[r²SCAN] D019 WIr3 (P6_3/mmc, #194): free-carrier plasma energy without interband screening = 5.07 eV, solar-weighted absorptance of an optically thick sample = 40 %, visible transmittance T_vis at a film thickness of 10 nm = 12 %, width of the photon-energy range with hyperbolic dispersion = 0.00 eV, mean ε2 over 800–2500 nm (interband only, no Drude term) = 37
[r²SCAN] CaPdAl5 (P4/mmm, #123): free-carrier plasma energy without interband screening = 5.25 eV, minimum Drude plasma frequency over polarization directions = 4.08 eV, lowest bulk plasmon energy = 14.96 eV, localised surface plasmon Q factor (−ε_1/ε_2) for 633 nm light = 0.09, solar-weighted absorptance of an optically thick sample = 38 %, visible transmittance T_vis at a film thickness of 10 nm = 17 %
[r²SCAN] Y4As3S (I4/mmm, #139): free-carrier plasma energy without interband screening = 3.79 eV, minimum Drude plasma frequency over polarization directions = 3.65 eV, lowest bulk plasmon energy = 1.21 eV, energy width of the transparent range above the plasmon = 0.28 eV, solar-weighted absorptance of an optically thick sample = 63 %, visible transmittance T_vis at a film thickness of 10 nm = 51 %
[r²SCAN] Hf3Au4Al2 (C2/m, #12): free-carrier plasma energy without interband screening = 4.82 eV, minimum Drude plasma frequency over polarization directions = 3.26 eV, lowest bulk plasmon energy = 14.19 eV, localised surface plasmon Q factor (−ε_1/ε_2) for 633 nm light = 0.05, solar-weighted absorptance of an optically thick sample = 42 %, visible transmittance T_vis at a film thickness of 10 nm = 26 %
[r²SCAN] Mg4AuSn3 (P4/mmm): free-carrier plasma energy without interband screening = 8.79 eV, minimum Drude plasma frequency over polarization directions = 6.13 eV, lowest bulk plasmon energy = 12.78 eV, localised surface plasmon Q factor (−ε_1/ε_2) for 633 nm light = 1.6, solar-weighted absorptance of an optically thick sample = 17 %, visible transmittance T_vis at a film thickness of 10 nm = 22 %
[r²SCAN] ScMgZnAl (Pmmm, #47): free-carrier plasma energy without interband screening = 5.48 eV, minimum Drude plasma frequency over polarization directions = 4.32 eV, lowest bulk plasmon energy = 13.63 eV, localised surface plasmon Q factor (−ε_1/ε_2) for 633 nm light = 0.05, solar-weighted absorptance of an optically thick sample = 39 %, visible transmittance T_vis at a film thickness of 10 nm = 23 %
[r²SCAN] Sc2Mg2Cu3 (R-3m, #166): free-carrier plasma energy without interband screening = 3.67 eV, minimum Drude plasma frequency over polarization directions = 3.40 eV, lowest bulk plasmon energy = 11.19 eV, localised surface plasmon Q factor (−ε_1/ε_2) for 633 nm light = 0.57, solar-weighted absorptance of an optically thick sample = 37 %, visible transmittance T_vis at a film thickness of 10 nm = 38 %
[r²SCAN] Ca2LaZn6 (P6/mmm, #191): free-carrier plasma energy without interband screening = 4.55 eV, minimum Drude plasma frequency over polarization directions = 3.99 eV, lowest bulk plasmon energy = 11.94 eV, localised surface plasmon Q factor (−ε_1/ε_2) for 633 nm light = 1.8, solar-weighted absorptance of an optically thick sample = 25 %, visible transmittance T_vis at a film thickness of 10 nm = 43 %
[r²SCAN] Y5Sc4In4 (I4/m, #87): free-carrier plasma energy without interband screening = 1.70 eV, minimum Drude plasma frequency over polarization directions = 1.54 eV, lowest bulk plasmon energy = 12.43 eV, localised surface plasmon Q factor (−ε_1/ε_2) for 633 nm light = 0.35, solar-weighted absorptance of an optically thick sample = 44 %, visible transmittance T_vis at a film thickness of 10 nm = 35 %
[r²SCAN] Mg3Ag8 (C2/m, #12): free-carrier plasma energy without interband screening = 8.01 eV, minimum Drude plasma frequency over polarization directions = 7.58 eV, lowest bulk plasmon energy = 7.46 eV, localised surface plasmon Q factor (−ε_1/ε_2) for 633 nm light = 6.0, solar-weighted absorptance of an optically thick sample = 14 %, visible transmittance T_vis at a film thickness of 10 nm = 55 %
[r²SCAN] Ca3Cu4Sn4 (C2/m, #12): free-carrier plasma energy without interband screening = 4.31 eV, minimum Drude plasma frequency over polarization directions = 3.28 eV, lowest bulk plasmon energy = 12.57 eV, localised surface plasmon Q factor (−ε_1/ε_2) for 633 nm light = 0.29, solar-weighted absorptance of an optically thick sample = 43 %, visible transmittance T_vis at a film thickness of 10 nm = 38 %
[r²SCAN] TiRu6Ga5 (Cmmm, #65): free-carrier plasma energy without interband screening = 4.73 eV, minimum Drude plasma frequency over polarization directions = 4.28 eV, lowest bulk plasmon energy = 19.51 eV, solar-weighted absorptance of an optically thick sample = 44 %, visible transmittance T_vis at a film thickness of 10 nm = 31 %, width of the photon-energy range with hyperbolic dispersion = 0.00 eV
[r²SCAN] Sc3RuAu2 (P4/mmm, #123): free-carrier plasma energy without interband screening = 5.38 eV, minimum Drude plasma frequency over polarization directions = 5.17 eV, lowest bulk plasmon energy = 12.03 eV, localised surface plasmon Q factor (−ε_1/ε_2) for 633 nm light = 0.11, solar-weighted absorptance of an optically thick sample = 43 %, visible transmittance T_vis at a film thickness of 10 nm = 37 %
[r²SCAN] Zr3ZnGa3 (C2/m): free-carrier plasma energy without interband screening = 2.65 eV, minimum Drude plasma frequency over polarization directions = 2.23 eV, lowest bulk plasmon energy = 15.71 eV, solar-weighted absorptance of an optically thick sample = 48 %, visible transmittance T_vis at a film thickness of 10 nm = 30 %, width of the photon-energy range with hyperbolic dispersion = 0.00 eV
[r²SCAN] AuZn8 (I4/mmm, #139): free-carrier plasma energy without interband screening = 8.91 eV, minimum Drude plasma frequency over polarization directions = 8.51 eV, lowest bulk plasmon energy = 11.57 eV, localised surface plasmon Q factor (−ε_1/ε_2) for 633 nm light = 3.0, solar-weighted absorptance of an optically thick sample = 11 %, visible transmittance T_vis at a film thickness of 10 nm = 20 %
[r²SCAN] half-Heusler MgNiBi: free-carrier plasma energy without interband screening = 5.67 eV, lowest bulk plasmon energy = 1.95 eV, energy width of the transparent range above the plasmon = 0.00 eV, solar-weighted absorptance of an optically thick sample = 46 %, visible transmittance T_vis at a film thickness of 10 nm = 57 %, mean ε2 over 800–2500 nm (interband only, no Drude term) = 12
[r²SCAN] TiMoGa6 (P4/mmm, #123): free-carrier plasma energy without interband screening = 2.44 eV, lowest bulk plasmon energy = 15.73 eV, solar-weighted absorptance of an optically thick sample = 47 %, visible transmittance T_vis at a film thickness of 10 nm = 16 %, width of the photon-energy range with hyperbolic dispersion = 0.00 eV, mean ε2 over 800–2500 nm (interband only, no Drude term) = 19
[r²SCAN] La4PdIn12 (Im-3m, #229): free-carrier plasma energy without interband screening = 3.27 eV, lowest bulk plasmon energy = 11.75 eV, localised surface plasmon Q factor (−ε_1/ε_2) for 633 nm light = 0.62, solar-weighted absorptance of an optically thick sample = 32 %, visible transmittance T_vis at a film thickness of 10 nm = 21 %, mean ε2 over 800–2500 nm (interband only, no Drude term) = 54
[r²SCAN] Y4AsSe3 (Cmmm): free-carrier plasma energy without interband screening = 4.60 eV, minimum Drude plasma frequency over polarization directions = 4.30 eV, lowest bulk plasmon energy = 2.18 eV, energy width of the transparent range above the plasmon = 0.00 eV, localised surface plasmon Q factor (−ε_1/ε_2) for 633 nm light = 1.2, solar-weighted absorptance of an optically thick sample = 42 %
[r²SCAN] La3Al5 (Cmcm): free-carrier plasma energy without interband screening = 2.14 eV, minimum Drude plasma frequency over polarization directions = 1.91 eV, lowest bulk plasmon energy = 12.46 eV, solar-weighted absorptance of an optically thick sample = 45 %, visible transmittance T_vis at a film thickness of 10 nm = 24 %, width of the photon-energy range with hyperbolic dispersion = 0.00 eV
[r²SCAN] TiAs2-type hafnium diantimonide: free-carrier plasma energy without interband screening = 1.61 eV, minimum Drude plasma frequency over polarization directions = 1.22 eV, lowest bulk plasmon energy = 17.20 eV, solar-weighted absorptance of an optically thick sample = 45 %, visible transmittance T_vis at a film thickness of 10 nm = 19 %, width of the photon-energy range with hyperbolic dispersion = 0.00 eV
[r²SCAN] TiNiPd3 (C2/m, #12): free-carrier plasma energy without interband screening = 3.43 eV, minimum Drude plasma frequency over polarization directions = 3.01 eV, lowest bulk plasmon energy = 8.84 eV, solar-weighted absorptance of an optically thick sample = 37 %, visible transmittance T_vis at a film thickness of 10 nm = 12 %, width of the photon-energy range with hyperbolic dispersion = 0.00 eV
[r²SCAN] MgZr3Ni8 (R3m, #160): free-carrier plasma energy without interband screening = 2.26 eV, minimum Drude plasma frequency over polarization directions = 1.97 eV, lowest bulk plasmon energy = 15.15 eV, localised surface plasmon Q factor (−ε_1/ε_2) for 633 nm light = 0.31, solar-weighted absorptance of an optically thick sample = 35 %, visible transmittance T_vis at a film thickness of 10 nm = 20 %
[r²SCAN] Sc6GeC2S3 (C2/m, #12): free-carrier plasma energy without interband screening = 2.11 eV, minimum Drude plasma frequency over polarization directions = 1.87 eV, lowest bulk plasmon energy = 18.62 eV, solar-weighted absorptance of an optically thick sample = 62 %, visible transmittance T_vis at a film thickness of 10 nm = 38 %, width of the photon-energy range with hyperbolic dispersion = 0.00 eV